Calculations on magnesium-doped Cu2O with a dopant concentration of 10^19.9 cm⁻³, annealed at 600 °C after growth at 700 °C, an anion share of 0.6 and a hydrogen partial pressure of 10^−2 bar with r2SCAN (remark: hydrogen from H2 or its compound with the anion, whichever gives it the lower chemical potential) yield an acceptor level of 0.145 eV.